Calculated properties

At the r2SCAN+rVV10 level, Zr(NEtMe)4 adsorbed on fluorinated bixbyite Y2O3(111), with 3.1 bridging F per nm² (associative (non-dissociative) adsorption at 0.52 nm⁻²) shows a shortest bond from adsorbate N to surface Y of 2.57 Å, a shortest bond from adsorbate Zr to surface O of 2.17 Å, a largest change in Zr-N bond length on adsorption of 0.119 Å, a largest change in C-N bond length on adsorption of 0.039 Å and a largest change in C-H bond length on adsorption of -0.014 Å.